DFT results

When a two-dimensional crystal of VSe$_2$H is calculated with DFT (LDA), the electron affinity is 4.49 eV.
We ran DFT-PBEsol on monoclinic Pd$_3$Pt$_3$Cu$_4$ intermetallic (space group P2/c, #13) (2/2 superlattice) and found that its elastic Debye temperature is 319.9 K.
We ran DFT-r2SCAN on orthorhombic HfZrIr$_3$Ni$_3$ intermetallic (space group Pmm2, #25) (1/1 superlattice) and found that its mean distance from Zr to its 12 nearest neighbours is 2.727 Å.
When orthorhombic Ta$_3$Ti$_3$WIr$_5$ intermetallic (space group Cmm2, #35) (1/1 superlattice) is calculated with SevenNet-0 (machine-learned potential) (remark: doubtful: it relaxed to a cell whose proportions differ from the given one's by over 8%), the elastic Debye temperature is 209.9 K.
When ZrGe2 (space group Fddd) is calculated with mBEEF, the density of states within about 0.4 eV of the Fermi level is 0.345 states/eV per atom.
When monoclinic Mg$_4$Ag$_6$InHg intermetallic (space group P2/m, #10) (1/1 superlattice) is calculated with DFT-HSE06 (remark: doubtful: it includes the strain energy of another functional's geometry), the energy of formation is -0.19 eV per atom.
When tetragonal Ca$_2$LiCdGa$_6$ intermetallic (space group P$\bar{4}$m2, #115) (1/1 superlattice) is calculated with DFT-PBEsol, the bulk modulus is 54 GPa.
When Bi2K2RbCs3 (space group P3m1) is calculated with HSE12s, the calculated band gap is 0.38 eV.
When hexagonal gold boride (AuB$_2$) (space group P6/mmm, #191) is calculated with TPSS, the density of states within about 0.4 eV of the Fermi level is 0.328 states/eV per atom.
We ran rMS-RPBEl on orthorhombic cobalt zinc tin germanide (Co$_2$Zn$_2$SnGe) (space group Amm2, #38) (1/1 superlattice) (remark: doubtful: it includes the strain energy of another functional's geometry) and found that its energy of formation is -0.05 eV per atom.
When tetragonal titanium tin sulfide (TiSnS$_4$) (space group I$\bar{4}$, #82) (1/1 superlattice) is calculated with WC, the hole mass (harmonic mean over directions) is 0.892 m_e.
When ZrIr2Sn (space group Cmcm) is calculated with PET-OMAD-S (machine-learned potential), the energy of formation is -0.57 eV per atom.
We ran DFT-HSE06 on Si2Ge2N4SO (space group Cm) (2 + 2 superlattice) and found that its mean distance from Ge to its 3 nearest neighbours is 1.813 Å and its mean distance from Si to its 3 nearest neighbours is 1.724 Å.
When NbSe (space group P-6m2) is calculated with DFT-r2SCAN, the energy of formation is -0.68 eV per atom.
When tetragonal Sc$_2$HfIn intermetallic (space group P4/mmm, #123) is calculated with DFT-r2SCAN, the calculated band gap is 0.00 eV.
When monoclinic YSiGe (space group P2/c, #13) (2/2 superlattice) is calculated with DFT-PBEsol, the energy of formation is -0.60 eV per atom.
We ran r²SCAN+rVV10 on W2MnMgO8 (space group P-1) (2/2 SL) (remark: not the ground state) and found that its energy of formation is -2.52 eV per atom.
We ran MS-B86bl on tetragonal aluminum indium selenide (AlInSe$_2$) (space group P4/mmm, #123) (1/1 superlattice) and found that its energy of formation is -0.29 eV per atom.
When orthorhombic InAl$_2$PSb$_2$ (space group Imm2, #44) is calculated with DFT-r2SCAN, the hole mass (harmonic mean over directions) is 0.195 m_e.
We ran vdW-DF on tetragonal hafnium bismuth antimonide (HfBiSb) (space group P4/nmm, #129) (1/1 superlattice) and found that its volume is 27.9 Å³ per atom.
When orthorhombic Sn$_2$Sb$_2$O$_4$ICl (space group Amm2, #38) is calculated with DFT-PBEsol (remark: doubtful: it relaxed to a cell whose proportions differ from the given one's by over 8%), the energy of formation is -1.21 eV per atom.
We ran MVS on monoclinic BaSbO$_3$ (space group C2/m, #12) (remark: doubtful) and found that its mean electron mass is 0.30 electron masses.
We ran DFT-r2SCAN on rhombohedral Ti$_3$Ag$_3$Pt$_2$ intermetallic (space group R$\bar{3}$m, #166) (2/2 superlattice) and found that its density is 10.79 g/cm³, its mean distance to the nearest neighbour is 2.718 Å, its lattice constant a is 5.698 Å, its lattice constant c is 28.15 Å, its mean distance from Ti to its 12 nearest neighbours is 2.836 Å and its mean distance from Ag to its 12 nearest neighbours is 2.883 Å.
When trigonal AgAuIn$_4$ intermetallic (space group P$\bar{3}$m1, #164) (2/2 superlattice) is calculated with r²SCAN+SOC, the density of states within about 0.4 eV of the Fermi level is 0.341 states/eV per atom.